Formula  Symmetry  Method  Calculated band-gap energy [eV]
Ba2GeBiAs  P21/m  HSE06 hybrid DFT  0.00